Calculated properties

gaseous [Cd(NEtMe)2]2 | PBE0-D3(BJ) | shortest Cd–N bond distance between the central atom and a ligand: 2.032 angstrom | longest cadmium-nitrogen distance from centre to ligand: 2.279 angstrom | IAO partial charge of the central Cd atom: 1.34 e | q(Cd) of the central atom from Bader analysis: 1.05 e | interatomic distance between the two central atoms: 3.210 angstrom
gaseous [Cd(NEt2)2]2 | PBE0-D3(BJ) | shortest Cd–N bond distance between the central atom and a ligand: 2.050 angstrom | longest cadmium-nitrogen distance from centre to ligand: 2.265 angstrom | IAO partial charge of the central Cd atom: 1.34 e | q(Cd) of the central atom from Bader analysis: 1.05 e | interatomic distance between the two central atoms: 3.227 angstrom